Calculated properties

formula; system; functional; remark; bond dissociation energy D_0 [eV]
unimolecular decomposition of CFI2(g) to CI2(g) and F(g); -; r2SCAN-D4//ωB97X-D3(BJ); not checked against measurements; 4.45
unimolecular decomposition of AsF3(g) to AsF2(g) and F(g); -; CCSD(T)//ωB97X-D3(BJ); not checked against measurements; 5.04
the gas-phase dissociation SnCl(OH) → Sn(OH) + Cl; -; CCSD(T)//ωB97X-D3(BJ); not checked against measurements; 4.13
unimolecular decomposition of COI2(g) to CI2(g) and O(g); -; PBE0-D3(BJ)//ωB97X-D3(BJ); not checked against measurements; 7.39
reaction TaF3(NH2)(g) → TaF3(g) + NH2(g); -; ωB97M-V//ωB97X-D3(BJ); not checked against measurements; 3.66
gas-phase dissociation AsH2Et → AsHEt + H; -; CCSD(T)//ωB97X-D3(BJ); not checked against measurements; 3.11
the gas-phase dissociation TiCpBr2 → TiCpBr + Br; -; PBE0-D3(BJ)//ωB97X-D3(BJ); not checked against measurements; 3.74
the gas-phase dissociation PbH → Pb + H; -; PBE0-D3(BJ)//ωB97X-D3(BJ); "not checked against measurements; an atom's spin-orbit lowering may be too small"; 1.90
gas-phase dissociation Ti(NMe2)(OH)2 → Ti(NMe2)(OH) + OH; -; r2SCAN-D4//ωB97X-D3(BJ); not checked against measurements; 5.26
the gas-phase dissociation TaO(NH2) → Ta(NH2) + O; -; ωB97M-V//ωB97X-D3(BJ); "not checked against measurements; spin-contaminated"; 7.86
gas-phase dissociation AlH2(nBu) → AlH(nBu) + H; -; ωB97M-V//ωB97X-D3(BJ); not checked against measurements; 3.69
reaction TiCl2(NH2)(g) → TiCl2(g) + NH2(g); -; r2SCAN-D4//ωB97X-D3(BJ); not checked against measurements; 3.92
the gas-phase dissociation MoCl2(OH) → MoCl2 + OH; -; r2SCAN-D4//ωB97X-D3(BJ); not checked against measurements; 4.27
reaction Ru(CO)3(OH2)(g) → Ru(CO)2(OH2)(g) + CO(g); -; PBE0-D3(BJ)//ωB97X-D3(BJ); not checked against measurements; 1.70
unimolecular decomposition of SiH2ClBr(g) to SiHClBr(g) and H(g); -; PBE0-D3(BJ)//ωB97X-D3(BJ); not checked against measurements; 3.63
the gas-phase dissociation WOF4(AsH3) → WOF3(AsH3) + F; -; r2SCAN-D4//ωB97X-D3(BJ); not checked against measurements; 5.41
reaction Fe(CO)(NO)(g) → Fe(CO)(g) + NO(g); -; ωB97M-V//ωB97X-D3(BJ); "not checked against measurements; the double hybrid and the other functionals disagree; spin-contaminated; a ground state's spin is unsure"; 2.29
gas-phase dissociation HMe-amd → CH3NHC(CH3)NCH2 + H; parent molecule: N,N'-dimethylacetamidine; ωB97M-V//ωB97X-D3(BJ); not checked against measurements; 3.65
the gas-phase dissociation Al(MeCp)Me2 → Al(MeCp)Me + CH3; -; ωB97M-V//ωB97X-D3(BJ); not checked against measurements; 3.40
the gas-phase dissociation SiCl(NH3) → Si(NH3) + Cl; -; PBE0-D3(BJ)//ωB97X-D3(BJ); not checked against measurements; 4.29
gas-phase dissociation ZnCl(OPh) → ZnCl + OPh; -; r2SCAN-D4//ωB97X-D3(BJ); not checked against measurements; 2.74
unimolecular decomposition of CH3CHF2(g) to CHF2CH2(g) and H(g); parent molecule: 1,1-difluoroethane; r2SCAN-D4//ωB97X-D3(BJ); not checked against measurements; 4.22
unimolecular decomposition of SnHBr2(g) to SnBr2(g) and H(g); -; r2SCAN-D4//ωB97X-D3(BJ); not checked against measurements; 1.18
gas-phase dissociation Ga(SiMe3)Cl2 → Ga(SiMe3)Cl + Cl; -; r2SCAN-D4//ωB97X-D3(BJ); not checked against measurements; 4.30